Computed values

baddeleyite-type HfO2, Ti-for-Hf substitution neighboring a F-for-O substitution, charge -1, spin 1, on the O site with 3 Hf at a mean 2.08 Å, about C1 symmetry, nucleus: O with 3 Hf at 2.09 to 2.18 Å and 1 Ti at 2.21 Å, 2.21 Å from the atom with the most spin by HSE06 → isotropic ¹⁷O hyperfine coupling a 2.32 MHz, axial ¹⁷O hyperfine coupling b (A∥ = a + 2b) 0.66 MHz, quadrupole coupling eQVzz/h of ¹⁷O -0.59 MHz, field-gradient asymmetry η 0.81, net spin on the atom (in its Voronoi cell) 0.035 electrons, net s spin on the atom (in its PAW sphere) -0.001 electrons